Simulation summary

Tl2Dy2ZrSe6 (C2/m, #12) by r2SCAN+rVV10 -> electron effective mass along b 0.36 m0, electron effective mass at 15° from the normal to the bc plane 1.3 m0, conduction-band effective mass at 15° from the c axis 3.0 m0
SrNpTiO6 (P-31c, #163) by r²SCAN -> me* (∥ ab) 10 m0
CuGa2AsTe2 (I-4m2) by r2SCAN+rVV10 -> me* (∥ ab) 0.065 m0, c-axis electron effective mass 0.074 m0
MgTe6O13 (R-3, #148) by r²SCAN -> me* (∥ ab) 4.1 m0, c-axis electron effective mass 5.7 m0
AmCm3V4O16 (C222) by r²SCAN -> a-axis electron effective mass 22 m0
In2SiSeS2 (C2/m, #12) by r2SCAN+rVV10 -> conduction-band effective mass at 15° from the c axis 0.36 m0, electron effective mass at 15° from the normal to the bc plane 0.70 m0, electron effective mass along b 0.81 m0
RbTlBr2 (P4/mmm, #123) by r2SCAN+rVV10 -> me* (∥ ab) 0.31 m0, c-axis electron effective mass 0.23 m0
AcAlH6 (R-3m, #166) by r²SCAN -> me* (∥ ab) 0.24 m0, c-axis electron effective mass 1.1 m0
Ba2BiCl (R-3m) by r2SCAN+rVV10 -> me* (∥ ab) 0.44 m0, c-axis electron effective mass 0.38 m0
Mg2SnSiAs4 (I-4, #82) by r2SCAN+rVV10 -> me* (∥ ab) 0.20 m0, c-axis electron effective mass 0.35 m0
BiNiO(AsO4) (P-1, #2) by r2SCAN+U -> conduction-band effective mass at 13° from the c axis 0.91 m0, effective electron mass at 9° to the a direction 1.5 m0, effective electron mass at 11° to the b* axis 2.8 m0
BaYAgTe2S (Cmcm, #63) by r2SCAN+rVV10 -> a-axis electron effective mass 0.31 m0, electron effective mass along b 0.63 m0, c-axis electron effective mass 0.83 m0
RaIn2Po4 (I422, #97) by r2SCAN+rVV10 -> me* (∥ ab) 0.21 m0, c-axis electron effective mass 0.22 m0
CsRb2Bi2Br9 (P-3m1, #164) by r2SCAN+rVV10 -> me* (∥ ab) 0.34 m0, c-axis electron effective mass 0.63 m0
Na3CoGa3O8 (R-3m, #166) by r2SCAN+U -> me* (∥ ab) 0.96 m0, c-axis electron effective mass 2.2 m0
paracostibite (CoSbS) by r²SCAN -> a-axis electron effective mass 1.3 m0, electron effective mass along b 1.9 m0, c-axis electron effective mass 3.1 m0